Calculated properties

Task: estimate the r2SCAN result for Pt2Si (space group I4/mmm) (at 6 GPa).
Answer: ab-plane ρ × λ 17.18 10⁻¹⁶ Ω m² and product of resistivity and electron mean free path along the c direction 6.163 10⁻¹⁶ Ω m²

Q: What does r2SCAN give for AlB2-type yttrium diboride?
A: The ab-plane ρ × λ is 11.19 10⁻¹⁶ Ω m² and the product of resistivity and electron mean free path along the c direction is 15.05 10⁻¹⁶ Ω m².

Q: What does PBE give for WGeSi (space group I4mm)?
A: The ab-plane ρ × λ is 49.83 10⁻¹⁶ Ω m² and the product of resistivity and electron mean free path along the c direction is 34.86 10⁻¹⁶ Ω m².

Q: What does r2SCAN give for ZnPt (space group P-6m2)?
A: The ab-plane ρ × λ is 7.963 10⁻¹⁶ Ω m² and the product of resistivity and electron mean free path along the c direction is 7.259 10⁻¹⁶ Ω m².

Task: estimate the PW91 result for Au (space group Fm-3m) (-2% biaxial strain in the (001) plane).
Answer: ab-plane ρ × λ 8.676 10⁻¹⁶ Ω m², product of resistivity and electron mean free path along the c direction 8.474 10⁻¹⁶ Ω m² and direction-averaged in-plane stress σip (positive for tension) -1.833 GPa

Task: estimate the PBEsol result for D022 tantalum trialuminide (space group I4/mmm).
Answer: ab-plane ρ × λ 56.74 10⁻¹⁶ Ω m² and product of resistivity and electron mean free path along the c direction 40.70 10⁻¹⁶ Ω m²

Q: What does PBEsol give for NaIn (space group Fd-3m) (+2.4% biaxial strain in the (001) plane)?
A: The ab-plane ρ × λ is 26.05 10⁻¹⁶ Ω m², the product of resistivity and electron mean free path along the c direction is 34.76 10⁻¹⁶ Ω m², the ΔE vs. the undeformed cell is 1.972 meV per atom and the direction-averaged in-plane stress σip (positive for tension) is 0.582 GPa.

Task: estimate the PW91 result for bcc molybdenum ((001) biaxial strain, ε = +1.6%).
Answer: ab-plane ρ × λ 6.239 10⁻¹⁶ Ω m², product of resistivity and electron mean free path along the c direction 6.058 10⁻¹⁶ Ω m², ΔE vs. the undeformed cell 12.35 meV per atom and direction-averaged in-plane stress σip (positive for tension) 7.651 GPa

Q: What does PBEsol give for 1T-lithium titanium disulfide?
A: The ab-plane ρ × λ is 10.45 10⁻¹⁶ Ω m² and the product of resistivity and electron mean free path along the c direction is 48.94 10⁻¹⁶ Ω m².

Q: What does PBEsol give for RhAgCu2 (space group P4/mmm) (on the lattice of NiAgCu2)?
A: The ab-plane ρ × λ is 7.696 10⁻¹⁶ Ω m² and the product of resistivity and electron mean free path along the c direction is 8.995 10⁻¹⁶ Ω m².

Q: What does PBEsol give for δ-titanium(III) nitride (-2% [111] uniaxial strain)?
A: The ab-plane ρ × λ is 6.004 10⁻¹⁶ Ω m², the product of resistivity and electron mean free path along the c direction is 5.694 10⁻¹⁶ Ω m², the ΔE vs. the undeformed cell is 5.030 meV per atom and the uniaxial stress σ (positive in tension) is -8.835 GPa.

Task: estimate the PBEsol result for fcc iridium (space group Fm-3m) (+2.4% [001] uniaxial strain).
Answer: ab-plane ρ × λ 3.798 10⁻¹⁶ Ω m², product of resistivity and electron mean free path along the c direction 3.563 10⁻¹⁶ Ω m², ΔE vs. the undeformed cell 12.73 meV per atom and uniaxial stress σ (positive in tension) 11.81 GPa